| Formula | Symmetry | Theory | Remark | Result |
|---|---|---|---|---|
| Ag5 Cu1 In2 | Pmm2, #25 | PBE | - | D(E) averaged from about 0.2 eV below to about 0.2 eV above EF 0.339 states/eV per atom |
| SrTi2HfO6 | P4/mmm | optB88-vdW | doubtful: it includes the strain energy of another functional's geometry | formation energy -3.21 eV atom⁻¹ |